First-principles data

Within HSE06 on r2SCAN geometries, an In atom (bonded to 5 O and 1 H; to 6 O without the defect; 1.97 Å from the defect) at an O vacancy holding one H (charge +1; as H on metal; the missing O was bonded to 1 In and 2 Ga; nearest metals Ga at 1.9 Å, Ga at 2.1 Å, In at 2.3 Å, Zn at 2.8 Å and Zn at 3.1 Å) in amorphous form of InGaZnO4 (remark: such values missed their lab check, which had only other elements; a learned potential made the glass; includes a lasting rearrangement of the glass) is found to have a quadrupole coupling C_Q of ¹¹⁵In of -95 MHz.